First-principles data

When triclinic Cu₃As₂O₈ in P-1 (-1.5% [100] uniaxial strain) is calculated with HSE06 (remark: not the ground state), the lattice parameter along the a axis is 4.998 Å, the unit cell dimension b is 5.639 Å, the unit-cell edge length c is 6.390 Å, the calculated density is 4.901 g/cm³, the mean NN distance is 1.736 Å and the shortest As nearest-neighbour distance is 1.656 Å. In experiments on unstrained Cu3As2O8 (monoclinic, P21/c), the density is 5.16 g/cm³.
When Pb4Mg2Se5Te in P-3m1 (+1.2% biaxial strain in the (11-20) plane) is calculated with PBEsol (remark: doubtful: the gap is so narrow that the bands may be inverted), the hole effective mass (harmonic mean over directions) is 0.137 m_0.
When Sc2AuSi3 in P-6m2 is calculated with PET-MAD-S 1.6 (machine-learned potential) (remark: doubtful: it relaxed to a cell whose proportions differ from the given one's by over 8%; without LO-TO splitting), the ω_max(Γ) is 382 1/cm.
We ran r2SCAN on InP in Pm-3m and found that its calculated density is 6.024 g/cm³, its mean NN distance is 2.966 Å, its lattice parameter along the a axis is 3.425 Å and its mean P-site bond distance (CN = 8) is 2.966 Å. When InP (F-43m) is measured, the density is 4.787 g/cm³ (300 K).
When hexagonal LaCuGe in P-6m2 ((0001) in-plane biaxial strain of -0.75%) is calculated with PBEsol, the cell volume per atom is 21.1 Å^3/atom.
We ran N12 on Fe7Pt in I4/mmm and found that its formation energy per atom is -0.02 eV atom⁻¹.
When C4Cl3CoO4Ge in R3 is calculated with LDA, the calculated bandgap energy is 3.08 eV.
When Pt5Ni7 in C222 is calculated with MACE-MPA-0 (machine-learned potential), the formation energy per atom is -0.04 eV atom⁻¹.
When monoclinic Cd₂Ge₂PAs₃ in C2 is calculated with SevenNet-l3i5 (machine-learned potential) (remark: without LO-TO splitting), the ω_max(Γ) is 321 1/cm.
When Y2Pt4PbGa in P-31m is calculated with PBEsol, the cell volume per atom is 19.4 Å^3/atom.
We ran HISS on cubic Ba₄Ni in Pm-3m and found that its incompressibility is 13 GPa.
When orthorhombic IrSi is calculated with MN15-L, the DOS within ~0.4 eV of EF is 0.403 states/eV per atom.
We ran r2SCAN+D3(BJ) on monoclinic HfZr₂S₃Te₃ in Cm (at 6 GPa) and found that its cell volume per atom is 23.5 Å^3/atom.
When C2H3N in P21/c is calculated with r2SCAN+D3(BJ)-ATM, the calculated bandgap energy is 7.15 eV.
We ran MS0 on rhombohedral Ti₃Ni₄ in R-3 (at 12 GPa) and found that its DOS within ~0.4 eV of EF is 0.701 states/eV per atom.
When monoclinic Sr₂RuFeS₆ in C2/m is calculated with HSE12, the magnetic moment per atom is 0.79 Bohr magnetons per atom.